Computed values

formula, symmetry, case, experimental value, functional, theoretical VBM–CBM gap [eV]
high cristobalite (SiO2), -, uniaxial strain ε = +3.6% along [001], "unstrained SiO2 (amorphous, fused silica): band gap = 9.0 eV (298 K)", HSE06@PBE, 7.1
PbSiSb2, R3m, at 1 GPa, -, SCAN, 0.0
YAlN2, "P-6m2, hexagonal", -, -, HSE06@PBE, 1.5
ZnPbSe2, P4mm, -, -, WC, 0.0
LiInS2, "P3m1, trigonal", -, LiInS2 (Pna21): band gap = 3.54 eV (single crystal), GW (G0W0@PBE), 2.0
Ba2Si, "Fm-3m, cubic", -, -, HSE06 hybrid DFT, 0.3
rock-salt CsCl, Fm-3m, +1% uniaxial strain along [111], unstrained CsCl (Pm-3m): band gap = 8.3 eV, TPSS, 5.6
Ba4CaSn5O15, P4/mmm, -, -, DFT (PBEsol), 0.8